When Si₂Ta₃V₃ (R32, No. 155) is calculated with PBEsol+DMFT, the largest long-lived d-shell local moment in the paramagnetic state is 0.366 Bohr magnetons, the maximum short-time (τ = 0) d-shell moment is 1.873 Bohr magnetons and the effective mass enhancement is 1.236.

When substitutional Sn on the Ga site (Sn_Ga) in CsGaS₃ (P2₁/c, No. 14) (sublattice concentration 1/8) is calculated with r²SCAN+rVV10, the ΔE_sub is 2.12 eV.